Computed values

formula; space group; case; theory; remark; result
Rh6LaSi4; P-6m2; As_Si (8-fold site), site fraction 1/12; DFT (r2SCAN); -; "lattice constant a 7.024 Å; lattice constant c 3.822 Å; mean distance from the doped site to its 8 nearest neighbours 2.599 Å; change in volume per atom 0.610 %"
NiIrY2(100); P21/m; film 10.4 angstroms in thickness; optPBE-vdW; -; density of states within about 0.2 eV of the Fermi level 0.574 states/eV per atom
ordered GaP0.6As0.4(100); Imm2; film 5.9 angstroms in thickness; DFT (r2SCAN); -; surface energy 0.88 J/m²
ordered Zr0.8Ti0.2Zn(110); P4/mmm; film 9.2 angstroms in thickness; r²SCAN+D3(BJ)-ATM; -; surface energy 2.06 J/m²
fcc Ir; -; Cr_Ir, site fraction 1/27; DFT (r2SCAN); -; "lattice constant a 3.835 Å; mean distance from the doped site to its 12 nearest neighbours 2.667 Å; change in volume per atom -0.701 %"
La2Mg5Ca; I4/mmm; -; PET-OMAD-S (machine-learned potential); -; bulk modulus 32 GPa
Ta3WB4; Cm; -; DFT-PBEsol; -; volume 10.9 Å³ per atom
NiRh3(110); Pmmm; film 6.5 angstroms in thickness; DFT-PBEsol; -; "mean distance to the nearest neighbour 2.565 Å; distance between the film's outermost nuclei 4.220 Å; shortest distance between two atoms 2.536 Å"
Sn2AuZr6; P31m; Au_Sn×, relative to the pure elements, supercell of 27 atoms; rev-vdW-DF2; doubtful: it includes the strain energy of another functional's geometry; formation energy 0.57 eV
V8Ir; I4/mmm; (110) surface, 18.8 Å film; DFT-PBEsol; -; surface energy 3.09 J/m²
InFrO2(110); I-42d; film 20.2 angstroms in thickness; DFT-PBEsol; -; electron affinity 3.28 eV
VMo2; -; (010) film, about 11 Å thick ({110} on the underlying cubic axes), with Nb for the outermost V; hybrid DFT (HSE06); -; work function 4.68 eV
GdSeO3Cl; Pnma; -; hybrid DFT (HSE06); -; formation energy -2.08 eV per atom
Al4P3N; Pm-3m; -; DFT (r2SCAN); -; formation energy -0.25 eV per atom
Co7Ti4Ge6; Im-3m; Mo_Ti, site fraction 1/8; DFT (r2SCAN); doubtful: the cells may be in different spin or electronic states, so their differences needn't come from the stated change; substitution energy 1.90 eV
Sn2Ni3Sb(110); Cmcm; film 5.9 angstroms in thickness; HSEsol; -; density of states within about 0.2 eV of the Fermi level 0.393 states/eV per atom
Ca2SrTe3; P-3m1; -; DFT (LDA); doubtful: it includes the strain energy of another functional's geometry; formation energy -1.79 eV per atom
Ni3Al; Pmmn; (100) surface, 6.1 Å film; hybrid DFT (HSE06); doubtful: it includes the strain energy of another functional's geometry; surface energy 1.99 J/m²
ordered AlP0.25As0.25Sb0.5(11-20); P3m1; film 4.1 angstroms in thickness; DFT (LDA); -; computed smallest direct gap 1.812 eV
Ni3CoFe2(010); Cmmm; film 10.4 angstroms in thickness; DFT-PBEsol; doubtful; spin polarisation near the Fermi level -68.41 %
Y3MgSr3S8; R-3m; V_Y×, calculated in a cell of 30 atoms; DFT (r2SCAN); -; density of states within about 0.4 eV of the Fermi level 0.276 states/eV per atom
CuPt2W; P4/mmm; -; EAM (force field); -; lowest optical phonon at the zone centre (negative if imaginary) 70.39 cm⁻¹
Au3InSbBi; P21/m; (100) surface, 14.8 Å film; DFT (r2SCAN); -; work function 4.20 eV
Mn3Ni; P63/mmc; (0001) surface, 7.8 Å film; PET-OMat-S (machine-learned potential); -; surface energy 2.40 J/m²